We ran r²SCAN+rVV10 on Cs3Al2P3 (P2_1/m) and found that its effective electron mass along c* is 0.41 m0, its conduction-band effective mass along b is 0.51 m0 and its electron effective mass along the a axis is 0.66 m0.
When C42H18F8O4 (P-1) is calculated with r²SCAN+rVV10, the electron effective mass at 13° from the normal to the ac plane is 4.1 m0, the electron effective mass along an axis tilted 18 degrees from [101] is 7.0 m0 and the electron effective mass along an axis tilted 14 degrees from [10−1] is 22 m0.
We ran r2SCAN on Na2BaCuV2O8 (C2/c) and found that its electron effective mass along the a axis is 27 m0.
We ran r²SCAN+rVV10 on 3BS (Pb4O2(SO4)(OH)2) and found that its electron effective mass at 15° from the normal to the ac plane is 0.61 m0, its effective electron mass at 10° to the c direction is 0.88 m0 and its me* at 15° from a is 1.7 m0.
We ran r2SCAN on NpTa3O10 (Fddd) and found that its electron effective mass along the a axis is 29 m0.
When TlAgNpBr6 (P-31c) is calculated with r²SCAN+rVV10, the ab-plane effective electron mass is 17 m0 and the electron effective mass along c is 21 m0.
We ran r²SCAN+rVV10 on LiTl2SbS4 (I-4) and found that its ab-plane effective electron mass is 1.8 m0 and its electron effective mass along c is 0.74 m0.
When melilite-type Nd2Be2SiO7 is calculated with r2SCAN, the ab-plane effective electron mass is 0.81 m0 and the electron effective mass along c is 0.96 m0.